crystal & space group & method & remark & Pugh ratio (K/G) & longitudinal sound velocity vL [km/s] & shear wave velocity [km/s] & vm [km/s] & Debye temperature [K] & minimum lattice thermal conductivity [W/m-K] \\
\hline
Ni₂Rh₅Pt & I4/mmm, no. 139 & DFT (r2SCAN) & metallic, and in good metals electrons carry most of the heat & 1.97 & 5.76 & 3.17 & 3.53 & 443 & 1.2 \\
CaPt3Cu2 & P6/mmm & DFT (r2SCAN) & metallic, and in good metals electrons carry most of the heat & 2.30 & 4.48 & 2.35 & 2.63 & 305 & 0.78 \\
Mg3Ru3Ge2Si & P-62m & DFT (r2SCAN) & metallic, and in good metals electrons carry most of the heat & 2.08 & 5.92 & 3.21 & 3.58 & 433 & 1.1 \\
ordered Mg₀.₅Zn₀.₅O & P3m1, no. 156 & DFT (r2SCAN) & - & 2.95 & 6.81 & 3.29 & 3.70 & 484 & 1.4 \\
melilite-type Sr₂MgGe₂O₇ & - & DFT (r2SCAN) & - & 2.15 & 5.65 & 3.03 & 3.38 & 410 & 1.1 \\
La₃CF₅ & C2/c, no. 15 & DFT (r2SCAN) & - & 2.23 & 4.95 & 2.62 & 2.93 & 338 & 0.85 \\
Mn₂As (dimanganese arsenide) & Pm, no. 6 & DFT (r2SCAN) & metallic, and in good metals electrons carry most of the heat & 1.81 & 4.42 & 2.49 & 2.77 & 332 & 0.85 \\
MnRh₅Pd₂ & I4/mmm, no. 139 & DFT (r2SCAN) & metallic, and in good metals electrons carry most of the heat & 2.13 & 5.61 & 3.01 & 3.36 & 416 & 1.1 \\
NbP₂S₆ & P1, no. 1 & r2SCAN+rVV10 & - & 1.48 & 3.96 & 2.36 & 2.61 & 277 & 0.61 \\
HgBiAs & R3m, no. 160 & r2SCAN+rVV10 & metallic, and in good metals electrons carry most of the heat & 2.04 & 1.95 & 1.06 & 1.19 & 114 & 0.24 \\
Sr₂Rh₄GeAs₃ & P4̄m2, no. 115 & DFT (r2SCAN) & metallic, and in good metals electrons carry most of the heat & 2.70 & 4.78 & 2.38 & 2.67 & 300 & 0.75 \\
SrLaPd₄ & F4̄3m, no. 216 & DFT (r2SCAN) & metallic, and in good metals electrons carry most of the heat & 3.29 & 3.99 & 1.85 & 2.09 & 229 & 0.58 \\
FeTa₃(PO₄)₆ & R3, no. 146 & r2SCAN+U & - & 1.53 & 5.61 & 3.31 & 3.67 & 453 & 1.2 \\
TiPdCuAu & I-4m2 & DFT (r2SCAN) & metallic, and in good metals electrons carry most of the heat & 3.54 & 4.50 & 2.04 & 2.30 & 279 & 0.79 \\
Sc₁₀Ga₃Ge₃ & P6̄2m, no. 189 & DFT (r2SCAN) & metallic, and in good metals electrons carry most of the heat & 1.25 & 6.23 & 3.87 & 4.27 & 464 & 1.0 \\
Cs₂WS₄ (cesium tetrathiotungstate) & Pnma, no. 62 & r2SCAN+rVV10 & - & 1.84 & 2.66 & 1.49 & 1.66 & 154 & 0.31 \\